Task: estimate the r²SCAN+U result for Fe1 O6 Sb1 Ti1 [P4$_{2}$nm].
Answer: m$_{e}$* in the ab plane 12 m_e and electron effective mass along c 0.94 m_e

Task: estimate the r2SCAN result for KNaCmTaO$_{5}$ [P4/nmm].
Answer: m$_{e}$* in the ab plane 0.85 m_e and electron effective mass along c 2.3 m_e